Calculated properties

With PET-MAD-S 1.6 (machine-learned potential), we obtain for Fe₆AlGaSi₄ in I4/mmm, #139 (-1.5% axial strain in the [001] direction) (remark: without LO-TO splitting) a highest Γ-point phonon frequency of 455 cm-1.
With rev-vdW-DF2, we obtain for L12 FePd₃ in Pm3̄m, #221 (remark: without LO-TO splitting) a highest Γ-point phonon frequency of 218 cm-1.
Calculations on Mg₄S₂SeTe in Amm2, #38 with PBEsol+D3(BJ) (remark: without LO-TO splitting) yield a highest Γ-point phonon frequency of 347 cm-1.
Calculations on Cu2InGaSe2Te2 in C2 with DFT-PBEsol (remark: without LO-TO splitting) yield a highest Γ-point phonon frequency of 211 cm-1.
Calculations on SrGe4O9 in C2 with DFT-HSE06 (remark: without LO-TO splitting) yield a highest Γ-point phonon frequency of 909 cm-1.
Calculations on BiSCl in P3m1 with PET-MAD-S 1.6+D3(BJ) (machine-learned potential) (remark: without LO-TO splitting) yield a highest Γ-point phonon frequency of 266 cm-1.
With DFT-r2SCAN, we obtain for InAl₄AsSb₄ in R3m, #160 (with the lattice vectors of GaAl₄AsSb₄) (remark: without LO-TO splitting) a highest Γ-point phonon frequency of 374 cm-1.
With MACE-MPA-0 (machine-learned potential), we obtain for WFe₂Ni in P4/mmm, #123 (under 2.5 GPa) (remark: without LO-TO splitting) a highest Γ-point phonon frequency of 257 cm-1.
Calculations on indium monotelluride in R3m, #160 ((0001) biaxial strain, ε = -1.5%) with r²SCAN+D3(BJ) (remark: without LO-TO splitting) yield a highest Γ-point phonon frequency of 211 cm-1.
Calculations on Pt₂Se₃Te in P3m1, #156 with r²SCAN+D3(BJ) (remark: without LO-TO splitting) yield a highest Γ-point phonon frequency of 222 cm-1.
Calculations on ZrHfNbN3 in P3m1 with DFT-HSE06 (remark: without LO-TO splitting) yield a highest Γ-point phonon frequency of 555 cm-1.
Calculations on InAl₅ in Pmmm, #47 (with the lattice vectors of AgAl₅) with PET-OMat-S (machine-learned potential) (remark: without LO-TO splitting) yield a highest Γ-point phonon frequency of 335 cm-1.